Calculated properties

formula  symmetry  system  method  remark  result
RhCo8S8  I4/mmm  -  HSE06  -  electronic density of states near the Fermi level (within about 0.4 eV) 0.345 states/eV per atom
Ba2Ag3Al4Sn  P-4m2, No. 115  -  HSE06  -  electronic density of states near the Fermi level (within about 0.4 eV) 0.461 states/eV per atom
Mg3Y3Hg3Tl2In  Imm2, No. 44  -  r²SCAN  -  electronic density of states near the Fermi level (within about 0.4 eV) 0.307 states/eV per atom; mixing enthalpy with respect to F-43m MgYHgTl and F-43m MgYHgIn -0.339 meV per atom
CaMg2Au2  P4/mmm  neutral Mg vacancy, 30-atom cell  AM05  -  electronic density of states near the Fermi level (within about 0.4 eV) 0.442 states/eV per atom
La5Ti2O12  C2/m  -  r²SCAN+SOC  -  electronic density of states near the Fermi level (within about 0.4 eV) 0.738 states/eV per atom
TaMoRh8  Cmmm  -  rMS-RPBEl  -  electronic density of states near the Fermi level (within about 0.4 eV) 1.067 states/eV per atom
Sc4RuCu2Ga  R-3m  -  LDA  -  electronic density of states near the Fermi level (within about 0.4 eV) 0.631 states/eV per atom
211 MAX phase vanadium aluminum carbide  -  -  vdW-DF  -  electronic density of states near the Fermi level (within about 0.4 eV) 0.557 states/eV per atom
NiAs-type aluminum arsenide  P63/mmc, No. 194  point defect Be_{Al}, 1 in 18  PBEsol  -  electronic density of states near the Fermi level (within about 0.4 eV) 0.273 states/eV per atom
CaPtIn5  P4/mmm  Co substituting for Pt, 1 in 4  r²SCAN+rVV10  -  electronic density of states near the Fermi level (within about 0.4 eV) 0.326 states/eV per atom
BaRuV2O8  P-3m1, No. 164  point defect Ta_{V}, 1 in 6  rMS-RPBEl  -  electronic density of states near the Fermi level (within about 0.4 eV) 0.211 states/eV per atom; electron spin polarization in an energy window around E_F -90.41 %; total spin magnetic moment of the cell 6 μ_B; largest local spin magnetic moment μ_spin 1.391 μ_B
NbW3Se4Te4  P3m1, No. 156  point defect Bi_{W} (site 2 of 3), 1 in 9  r²SCAN  -  electronic density of states near the Fermi level (within about 0.4 eV) 0.356 states/eV per atom
Nb12AlSi5C6  P-62m  -  r²SCAN+rVV10  doubtful: the average over energy may be far from the value at the Fermi level itself, and can even change the other way  electronic density of states near the Fermi level (within about 0.4 eV) 0.355 states/eV per atom
CaPt2Ga2  P4/nmm  -  LDA  -  electronic density of states near the Fermi level (within about 0.4 eV) 0.434 states/eV per atom
AuTlSb  Pna21, No. 33  point defect Pb_{Tl} (site 2 of 2), 1 in 8  optB88-vdW  -  electronic density of states near the Fermi level (within about 0.4 eV) 0.347 states/eV per atom
rock-salt ZrC  Fm-3m  F substituting for C, 1 in 16  r²SCAN  -  electronic density of states near the Fermi level (within about 0.4 eV) 0.200 states/eV per atom
TiCrC  P-62m  Ge substituting for C (9-fold site), 1 in 9  PBEsol  -  electronic density of states near the Fermi level (within about 0.4 eV) 0.777 states/eV per atom; electron spin polarization in an energy window around E_F -9.90 %; total spin magnetic moment of the cell 5.43 μ_B; largest local spin magnetic moment μ_spin 0.670 μ_B
La4NP2Sb  Cmcm  -  SG4  -  electronic density of states near the Fermi level (within about 0.4 eV) 0.203 states/eV per atom
Pt5Ag6  Cm, No. 8  point defect Au_{Pt} (next to 8 Ag and 4 Pt), 1 in 15  SG4  -  electronic density of states near the Fermi level (within about 0.4 eV) 0.546 states/eV per atom
Ti5In  Amm2, No. 38  -  AM05  -  electronic density of states near the Fermi level (within about 0.4 eV) 1.348 states/eV per atom
Ge6Si5C3  Cm  neutral Ge vacancy (site 6 of 6), 28-atom cell  GFN1-xTB (tight binding)  -  electronic density of states near the Fermi level (within about 0.4 eV) 0.205 states/eV per atom
CuSnZnMnSe4  C2, No. 5  -  HSE06  -  electronic density of states near the Fermi level (within about 0.4 eV) 0.133 states/eV per atom; electron spin polarization in an energy window around E_F -29.23 %; largest local spin magnetic moment μ_spin 4.498 μ_B
Nb2Cu3Al  P63/mmc  -  HSE06  -  electronic density of states near the Fermi level (within about 0.4 eV) 0.548 states/eV per atom; electron spin polarization in an energy window around E_F -45.94 %; largest local spin magnetic moment μ_spin 0.694 μ_B
D024 TiPt3  P63/mmc  Hf substituting for Ti (site 2 of 2), 1 in 8  HSE06  -  electronic density of states near the Fermi level (within about 0.4 eV) 0.223 states/eV per atom
D022 VAl3  I4/mmm  Ta substituting for Al (site 2 of 2), 1 in 27  r²SCAN-L  -  electronic density of states near the Fermi level (within about 0.4 eV) 0.381 states/eV per atom
LaPd2GaGe  P4/nmm, No. 129  neutral point defect v_{Pd} (5-fold site), 30-atom cell  PBEsol  -  electronic density of states near the Fermi level (within about 0.4 eV) 0.694 states/eV per atom
Ni9InSn2  P4/mmm, No. 123  -  PBEsol  -  electronic density of states near the Fermi level (within about 0.4 eV) 1.038 states/eV per atom; electron spin polarization in an energy window around E_F -7.73 %; largest local spin magnetic moment μ_spin 0.105 μ_B
USbBi  P4/nmm, No. 129  point defect Pb_{Sb}, 1 in 8  PBEsol  -  electronic density of states near the Fermi level (within about 0.4 eV) 2.304 states/eV per atom; electron spin polarization in an energy window around E_F 1.62 %; total spin magnetic moment of the cell 0.355 μ_B; largest local spin magnetic moment μ_spin 1.987 μ_B
Rh3Sn4  R-3m, No. 166  point defect Ag_{Rh} (next to 2 Rh and 6 Sn), 1 in 12  HSE12s  -  electronic density of states near the Fermi level (within about 0.4 eV) 0.317 states/eV per atom
V2AlN  R-3m, No. 166  neutral point defect Va_{Al}, 28-atom cell  vdW-DF2  -  electronic density of states near the Fermi level (within about 0.4 eV) 0.950 states/eV per atom
Nb2C (niobium subcarbide)  P-3m1, No. 164  point defect Ge_{C}, 1 in 9  PBEsol  -  electronic density of states near the Fermi level (within about 0.4 eV) 0.551 states/eV per atom
TiMoSi4  C2/m, No. 12  -  PBEsol  -  electronic density of states near the Fermi level (within about 0.4 eV) 0.487 states/eV per atom